{"formula": "low-density amorphous structure of InGaZnO4 at 4.75 grams per cubic centimetre", "case": "Zn atom (bonded to 4 O at 1.91 to 2.13 Å), defect-free, quenched sample 2", "xc": "HSE06 on r2SCAN geometries", "remark": "such values missed their lab check; a learned potential made the glass", "⁶⁷Zn quadrupole coupling C_Q (eQV_zz/h) [MHz]": 23.9}
{"formula": "amorphous oxide of In and Zn in the atomic ratio 1:1", "case": "O atom (neighbours Zn at 1.90 Å (which has 4 O), In at 2.10 Å (5 O), In at 2.12 Å (6 O); 2.37 Å from the defect) at interstitial H (charge -1; as H on metal; nearest metals In at 1.8 Å, In at 2.0 Å, In at 2.9 Å, In at 2.9 Å and In at 3.0 Å)", "xc": "HSE06 ΔSCF on r2SCAN geometries", "remark": "not checked against measurements; a learned potential made the glass; usually not the lowest form at this charge; without the cell's charged background, about 0.2 eV higher per unit of positive charge", "O 1s XPS binding energy shift vs. the mean over O atoms in the defect-free film [eV]": -0.64}